DFT results

Within HISS, HfSnSe₂Te₂ in Cm (on the lattice of HfTiSe2Te2) is found to have a calculated band gap of 0.0 eV. CaPbTeO₆ in P312 (on the lattice of SrPbTeO6) was studied in TASK, where its electron band mass equals 0.59 m_e. CuAl₃ in Pm3̄m was studied in r²SCAN, where its volume equals 15 Å³ per atom. Y₃CoTe in P2₁/m (+4.5% shear strain between [010] and [100]) was studied in GGA-PBEsol, where its DOS near E_F (about ±0.2 eV) equals 0.821 states/eV per atom, its E_strained − E_unstrained equals 6.469 meV/atom and its stress in shear equals 1.842 GPa. ScZr2NbC4 in P2/m was studied in MS1, where its DOS near E_F (about ±0.4 eV) equals 0.162 states/eV per atom. Within r²SCAN, K₂Au₄AsP in P1 is found to have an electron band mass of 0.40 m_e. Cd₃GeS₃Te in Amm2 (-1.5% biaxial strain in the (001) plane) was studied in PET-OMAD-S (machine-learned potential), where its E_strained − E_unstrained equals 1.677 meV/atom and its average in-plane normal stress (+ tensile, − compressive) equals -0.697 GPa. Within HSE06+D3, GeH3Br in Cmc21 is found to have a calculated direct gap E_g,dir of 5.521 eV. Zr₆Ge₂N in P3̄1m (-2% biaxial strain in the (11-20) plane) was studied in r²SCAN, where its volume equals 20 Å³ per atom. ZrGeO₄ in P4/nbm (+1% biaxial strain in the (001) plane) was studied in DSH, where its calculated direct gap E_g,dir equals 6.486 eV. Zr₂VS₂Se₄ in P3m1 was studied in mBEEF (remark: doubtful: it includes the strain energy of another functional's geometry), where its formation energy from the elements equals -1.2 eV per atom. ordered Cd₀.₈Zn₀.₂S in R3m (+2.4% biaxial strain in the (0001) plane) was studied in PET-MAD-S 1.6 (machine-learned potential), where its volume equals 25 Å³ per atom. C₁₃H₁₁Br₂N₂Sb in Cm was studied in r²SCAN (remark: doubtful), where its electron band mass equals 3.57 m_e. Within PBEsol+DMFT, Pd6CuAu in P2/m (on the lattice of Ni6CuAu) is found to have a largest screened d-shell local moment in the paramagnetic phase of 0.084 μB, a largest instantaneous d-shell moment m_inst of 0.688 μB and a ratio of the quasiparticle effective mass to the band mass of 1.111. Within DFT-LDA, ordered Sn₀.₅Ge₀.₅Se in Pm (+1.5% uniaxial strain along [010]) is found to have a calculated direct gap E_g,dir of 0.829 eV. TaTiIr₁₀ in Pmmm (+2% biaxial strain in the (001) plane) was studied in DFT-LDA, where its calculated band gap equals 0.0 eV.